DFT results

Calculations on Ca2 Mg1 O3 (space group P-3m1, no. 164) with PBEsol yield an electron effective mass of 0.66 m_e. With AK13, we obtain for Al2S2Te (space group I41md) (remark: doubtful) an electron effective mass of 0.68 m_e. With HSE06, we obtain for As1 At1 S1 (space group P21/m, no. 11) an electron effective mass of 0.21 m_e. Calculations on BiGaSeO6 (space group P312) with r2SCAN yield an electron effective mass of 0.77 m_e. Calculations on Be1 Cd4 S5 (space group I-4, no. 82) with PBEsol yield an electron effective mass of 0.16 m_e. With r2SCAN, we obtain for ordered In0.4Al0.6As0.8Sb0.2 (space group Cm, no. 8) an electron effective mass of 0.09 m_e. With r2SCAN, we obtain for Al1 La2 Lu1 O6 (space group P21/c, no. 14) (remark: doubtful: two programs disagree under PBEsol) an electron effective mass of 3.11 m_e. With PBEsol, we obtain for ordered AlP0.8Sb0.2 (space group Imm2, no. 44) an electron effective mass of 0.32 m_e. Calculations on Ba1 Ge1 P2 (space group I-42d, no. 122) with PBEsol yield an electron effective mass of 0.34 m_e. With vdW-DF2, we obtain for Cs3RbCu2AsP (space group Pm) an electron effective mass of 0.25 m_e. Calculations on Cl6 Cs1 Mn1 Sc1 (space group P312, no. 149) with r2SCAN (remark: doubtful) yield an electron effective mass of 4.07 m_e. With r2SCAN-L, we obtain for ordered Ba2Si0.5Ge0.5O4 (space group Pmn21, no. 31) an electron effective mass of 0.49 m_e. With r2SCAN, we obtain for Li1 Pt1 Sc1 Sn1 (space group F-43m, no. 216) an electron effective mass of 1.66 m_e. With rVV10, we obtain for ordered Ta0.5Nb0.5OI3 (space group Cm, no. 8) (remark: doubtful) an electron effective mass of 4.12 m_e. Calculations on Ca1 Mg2 O8 P2 (space group P-3, no. 147) with mBEEF yield an electron effective mass of 0.54 m_e. Calculations on Cu1 In1 Mg1 Te3 (space group Cm, no. 8) with HISS yield an electron effective mass of 0.15 m_e.